Calculated properties

Within r2SCAN+rVV10, Mo2ZrO8 (C2/m) (at a temperature of 300 K) is found to have a 3rd-order/2nd-order force ratio in percent for thermal displacements with classical statistics of 14, a percentage contribution of four-phonon processes to the scattering of heat-carrying phonons of 23 and a percentage contribution of tunneling to thermal conductivity of 20.
In2S3 (Cmc21) was studied in HSE06, where its optical dielectric constant equals 5.97, its refractive index equals 2.44, its birefringence equals 0.292, its R (below Eg) equals 0.176 and its electronic polarizability αe equals 17.7 Å³ per formula unit. In the lab, In2S3 (I41/amd) shows an electronic permittivity of 6.5. In the lab, In2S3 (γ, P-3m1) shows a refractive index of 3.06 (300 K, As-doped).
Within r2SCAN+rVV10, PdB2S4O16 (P-1) is found to have a minimum S–O interatomic distance of 1.41 Å, a minimum B–O interatomic distance of 1.46 Å and a minimum Pd–O interatomic distance of 2.00 Å.
NiTaS5 (Cmcm) (at a temperature of 600 K) was studied in r2SCAN+rVV10, where its Λ_median of heat-carrying phonons equals 23 nm, its median speed of heat-carrying phonons equals 2.7 km/s and its median lifetime of the phonons responsible for heat conduction equals 6.0 ps.